First-principles data

* VCu3Te2S2 in Cmm2: DFT-r2SCAN k²_max (thickness-shear mode) 2.1 %, maximum effective transverse piezoelectric coefficient e31,f 0.20 C/m2, maximum piezoelectric energy-harvesting figure of merit (FOM) 0.53 GPa
* AlPt2Ti2Sb in I-42d: DFT-r2SCAN k²_max (thickness-shear mode) 0.4 %, maximum effective transverse piezoelectric coefficient e31,f 0.27 C/m2, maximum piezoelectric energy-harvesting figure of merit (FOM) 0.35 GPa